DFT results

Task: estimate the r²SCAN+rVV10 result for ruthenium-99 Mössbauer spectra of Fr4RuO4 (I4/m).
Answer: isomer shift (IS) at the Ru site relative to Ru metal 0.30 mm/s, e²qQ for Ru 0.04 mm/s, Ru-site Vzz 0.52 ×10²¹ V/m² and η of the EFG at Ru 0.00

Task: estimate the DFT (r2SCAN) result for ruthenium-99 Mössbauer spectra of ZnRuO4 (P2/c).
Answer: isomer shift (IS) at the Ru site relative to Ru metal 0.26 mm/s, e²qQ for Ru -0.75 mm/s, Ru-site Vzz -9.73 ×10²¹ V/m² and η of the EFG at Ru 0.08